clean ruthenium (0001) versus OH-terminated amorphous SiO₂ (4.1 OH/nm²), initial uptake of (1-ethyl-1,4-cyclohexadiene)(ethylbenzene)ruthenium after the inhibitor trimethoxy(propyl)silane (100 Pa; a full layer wherever it stays), precursor at 10 Pa / transition-state theory on rev-vdW-DF2//r²SCAN+rVV10 (no better than guessing on published processes) (remark: this method missed its lab check on sticking probabilities; first steps on ideal surfaces, not a film's selectivity; one patch of a glass that a learned potential made; the limits are for a further step that takes 1 s or no time; the reference surface relaxed to a lower form; the slab has a lower form; this approach missed its lab check on selectivity; uptake on Ru(0001) is rough; uptake on SiO2 is rough) / lower limit of log10 of the uptake rate on Ru(0001) over that on SiO2 (150 °C): -28.9 / lower limit of log10 of the uptake rate on Ru(0001) over that on SiO2 (250 °C): -23.0 / lower limit of log10 of the uptake rate on Ru(0001) over that on SiO2 (350 °C): -19.0 / upper limit of log10 of the uptake rate on Ru(0001) over that on SiO2 (150 °C): -22.7 / upper limit of log10 of the uptake rate on Ru(0001) over that on SiO2 (250 °C): -15.2 / upper limit of log10 of the uptake rate on Ru(0001) over that on SiO2 (350 °C): -11.8